{"formula": "RbLuO2(0001)/BiNbO4(010) heterostructure", "xc": "r2SCAN+rVV10 with HSE06 band edges", "valence band offset of the film with respect to the substrate [eV]": 0.488, "conduction band offset of the film with respect to the substrate [eV]": 1.52}
{"formula": "KCuO2(110)/SiC(111)B [F-43m] heterostructure", "xc": "r2SCAN+rVV10 with HSE06 band edges", "valence band offset of the film with respect to the substrate [eV]": -1.66, "conduction band offset of the film with respect to the substrate [eV]": -0.944}
{"formula": "MgAl2O4(110)/Cs2PtC2(10-10) interface", "xc": "r2SCAN+rVV10", "work of separation W_sep [J m⁻²]": 0.443, "shortest interatomic distance across the interface [Å]": 2.60, "interface dipole Δ [eV]": 1.85}
{"formula": "rhombohedral InSe(0001) with an YPd3(100) overlayer", "xc": "r2SCAN+rVV10 with HSE06 band edges", "remark": "this method failed a lab check: a barrier's change between two metals on one substrate", "Ec − EF at the interface [eV]": 0.495, "EF − Ev at the interface [eV]": 0.629}